compound, system, functional, remark, result
β-Si3N4(0001) slab terminated by 6.0 NH2 and 6.0 NH per square nanometer of surface, "N atom (in ClH4HfN2; bonded to 2 H and Hf; one of 2 alike) of the adsorbed product of the step N-HfCl2(NH2)* + NH3 → N-HfCl(NH2)2* + HCl (earlier: HfCl4 binds at N-H and loses Cl as HCl, then NH3 replaces the grafted group's Cl with NH2, releasing HCl), adsorption density 0.67 nm⁻²", PBEsol ΔSCF on r²SCAN+rVV10 geometries, not checked against measurements; the product may have lower forms, N 1s BE shift from N with 3 bonded H neighbors in NH3 vapor -4.63 eV
cluster of 6 Ir atoms on a single layer of 1T-PtSe2, "lowest-energy structure found, unreacted with the surface", PBEsol, the same calculation in r2SCAN+rVV10 missed its lab check; rests on an intact structure that is metastable against reacting with the surface; the program warned about an electronic state, "energy released per atom when isolated adatoms aggregate into the cluster (positive if exothermic) 1.98 eV; adatom detachment energy (one atom, final state an isolated adatom) 2.31 eV; E/atom above the bulk metal 2.63 eV; cohesive energy per atom of the adsorbed cluster, including its bonding to the surface, vs. free atoms (positive = bound) 5.74 eV; energy cost of dividing into two surface-bound clusters with 4 and 2 atoms 3.28 eV; energy cost of dividing into two surface-bound clusters with 3 and 3 atoms 4.06 eV"
reaction Si2H6* → 2 SiH3* on Ni-terminated δ-Ni2Si(100) (axes b < a < c), -, RPBE//rev-vdW-DF2, not checked against measurements, "energy change of the surface reaction, each species adsorbed on its own -0.66 eV"
amorphous In-Ga-Zn oxide (In:Ga:Zn = 1:3:2), "In atom (bonded to 5 O; 3.99 Å from the defect) at an O vacancy (charge 0; the missing O was bonded to 1 In, 1 Ga and 1 Zn; nearest metals Ga at 1.4 Å, Zn at 1.6 Å, In at 2.4 Å, Ga at 3.1 Å and In at 3.4 Å)", LAK on r²SCAN geometries, "such values missed their lab check, which had only other elements; a learned potential made the glass", indium-115 quadrupolar coupling C_Q 188 MHz
gas-phase reaction Ti(iPr)(OMe)3 → TiH(OMe)3 + propene, -, PBE0-D3(BJ), -, transition-state imaginary wavenumber (magnitude) 384 cm⁻¹; C···H separation in the TS structure for the bond undergoing scission 1.717 Å; Ti···C separation in the TS structure for the bond undergoing scission 2.429 Å; d(Ti-H) of the forming bond in the transition state 1.732 Å
atomic I coadsorbed with 7.9 preadsorbed Cl atoms per nm² on Ru(0001), simulation cell of 1.02 nm² in the surface plane, RPBE//rev-vdW-DF2, the same calculation in rev-vdW-DF2 missed its lab check on clean surfaces, energy of adsorption (negative = exothermic) -1.02 eV; change in adsorption energy relative to the clean surface (positive = weaker binding) 1.96 eV
amorphous In-Ga-Zn-O (In:Ga:Zn = 1:4:1), "Ga atom (bonded to 4 O at 1.82 to 1.90 Å) (the 2nd highest in coupling of 3 such), defect-free, melt-quenched sample 1", HSE06 on r²SCAN geometries, such values missed their lab check; a learned potential made the glass, ⁷¹Ga NMR quadrupolar coupling parameter C_Q -13.1 MHz
(101)-oriented α-cristobalite SiO2 with 4.9 single surface silanol groups per square nanometer, "etch step (*O)3TiF + HCl(g) → (*O)2TiClF···*OH (HCl adding across the Ti-O back bond; Ti in place of the reacting Si atom), periodic slab with a lateral area of 1.63 nm²", r²SCAN+rVV10, charges from the smooth valence density, "net charge of the gas-derived atoms at the transition state from Bader analysis -0.07 e; combined Bader charge of the atoms originally in the gas phase, with the products still adsorbed 0.07 e"